CuFeO2HF2 (P1, No. 1) by r2SCAN+U+rVV10 => formation energy -1.67 eV/atom
1T-GeS2 (P-3m1), no spin by r2SCAN+rVV10 => formation energy -0.29 eV/atom; vs experiment: GeS2 (phase not stated): formation enthalpy -125.4 kJ/mol (298 K)
Be4ZnTe5 (I-4, No. 82) by r2SCAN+rVV10 => formation energy -0.47 eV/atom
Ga6Mg4Te13 (I-43m, No. 217) by r2SCANh => formation energy -0.53 eV/atom
Sc3O4 (Cmcm, No. 63) by r²SCAN => formation energy -3.62 eV/atom
MgTiTa2N4 (Pmma) by r²SCAN => formation energy -1.54 eV/atom
beta-SeO2 (Pmc21) by r2SCAN+rVV10 => formation energy -0.75 eV/atom; vs experiment: SeO2 (tetragonal, P42/mbc): formation enthalpy -225.4 kJ/mol (298.15 K)
Cr5Ge (R-3m, No. 166) by r²SCAN => formation energy 0.05 eV/atom
GaSi (P-3m1, No. 164) by r²SCAN => formation energy 0.28 eV/atom
Nb4SbS8 (Pmma, No. 51) by r2SCAN+rVV10 => formation energy -1.16 eV/atom
MoPtMgO6 (P-1, No. 2) by r²SCAN => formation energy -1.81 eV/atom
Mg2Ge2Te3 (R-3m, No. 166) by optB86b-vdW => formation energy -0.46 eV/atom